{"compound": "CoIrSn4", "space_group": "P4/mmm", "method": "r2SCAN meta-GGA", "states at the Fermi level [per eV per atom]": 0.40}
{"compound": "ordered Zr0.5Ti0.5Mn2", "space_group": "C2/m", "method": "r2SCAN meta-GGA", "quadrupole coupling size (Ti) [MHz]": 7.04, "highest NQR line (Ti) [MHz]": 1.43}
{"compound": "Rb3Ca2CuCl9 (rubidium calcium copper chloride)", "space_group": "C2/m", "method": "HSE06 hybrid DFT", "computed band gap [eV]": 2.63}
{"compound": "Hf2ZrFe4As4 (hafnium zirconium iron arsenide)", "space_group": "Pm", "method": "r2SCAN meta-GGA", "energy of formation [eV per atom]": -0.60}